Computed values

Al2Se3 in Pna21, +1.6% uniaxial strain along [100], other dimensions held by DFT (PBEsol) => harmonic average of the effective mass of holes over crystal directions 0.302 mₑ, E(ε) − E(0) 1.834 meV atom⁻¹, longitudinal stress in uniaxial tension (+) or compression (−) 1.780 GPa